- YAl in Cmcm, orthorhombic, atomic site-swapping disorder, long-range order parameter 0.75, where 1 is ordered and 0 random, atoms at rest, averaged over directions: r2SCAN + Kubo-Greenwood on PBEsol geometries (remark: not checked against measurements; even the perfect host changes shape in PBEsol, so it may not keep this structure; the lattice partly rebuilt itself on relaxing; a cell changed shape, which a film might not allow) residual electrical resistivity 192 μΩ-cm
- β-ZrF4(100) slab with one ZrF4 unit added, reaction ZrI3* + F* + SiI4(g) → ZrI4* + SiFI3(g) at the added Zr atom (originally bonded to 6 F), 1.54 nm² cell: RPBE//r2SCAN+rVV10 (remark: not checked against measurements) reaction energy of the ligand's uptake 0.19 eV
- amorphous SiO2 slab bearing 4.1 OH per square nanometer of surface, band of the N-C stretch of CH3 bonded to N (mixed with the N-C stretch of CH2 bonded to C and N; one mode per cell) at the reacting site after the step O-H* + (O)2Hf(NEtMe)2* → (O)3Hf(NEtMe)* + HNEtMe (earlier: Hf(NEtMe)4 binds at O-H and loses NEtMe as HNEtMe, then the grafted group loses NEtMe as HNEtMe to another O-H), 1.5 nm² cell: GGA-PBEsol (remark: such values missed their lab check in r2SCAN+rVV10; one small patch, and a learned potential made the glass; the product may have lower forms) harmonic frequency 1162 cm⁻¹
- a-InZnO (In:Zn = 1:2), Zn atom (bonded to 4 O; 3.82 Å from the defect) at an O vacancy with one H 2.6 Å away (charge -1; as H on metal; the missing O was bonded to 2 In and 1 Zn; the metals nearest to the vacant site are Zn at 1.7 Å, In at 1.7 Å, In at 1.9 Å, In at 3.2 Å and Zn at 3.7 Å): LAK on r2SCAN geometries (remark: such values missed their lab check; a learned potential made the glass; metals trap two of the electrons, and in HSE06 such forms are almost never as stable as charge +1) zinc-67 quadrupolar coupling C_Q -20.8 MHz